Computed values

pristine Ru(0001) vs. AlN(0001) (top Al layer capped with 75% NH2 and 25% NH3), initial uptake of bis(ethylcyclopentadienyl)ruthenium after the inhibitor (dimethylamino)trimethylsilane (100 Pa; a layer with a one-molecule gap in each cell wherever it stays), partial pressure of the precursor: 10 Pa by transition-state theory on r2SCAN+rVV10 (no better than guessing on published processes) (remark: this method missed its lab check on sticking probabilities; first steps on ideal surfaces, not a film's selectivity; this approach missed its lab check on selectivity; uptake on AlN may be too low; uptake on Ru(0001) may be too high) -> orders of magnitude by which uptake on Ru(0001) is faster than on AlN at 150 °C 36.6, orders of magnitude by which uptake on Ru(0001) is faster than on AlN at 250 °C 30.5, orders of magnitude by which uptake on Ru(0001) is faster than on AlN at 350 °C 26.3